Task: estimate the SevenNet-0 (machine-learned potential) result for GaAg2SrGe (space group I4mm, No. 107).
Answer: bulk modulus K 54 GPa

Task: estimate the vdW-DF2 result for RhRuMnGe (space group F-43m, No. 216).
Answer: magnetic moment 1.0 μB/atom

Task: estimate the MACE-MPA-0 (machine-learned potential) result for PbTi2Zr2P (space group I4mm, No. 107).
Answer: bulk modulus K 136 GPa

Task: estimate the GGA-PBEsol result for In2Cu3 (space group P-3m1, No. 164).
Answer: atomic volume 16 Å³/atom